KYTe2 (potassium yttrium telluride) (R-3m, rhombohedral) by PBE => cell volume per atom 36.1 Å³ per atom
SrLuCuTe3 (strontium lutetium copper telluride) (Pnma, orthorhombic) by HSE06 => cell volume per atom 30.2 Å³ per atom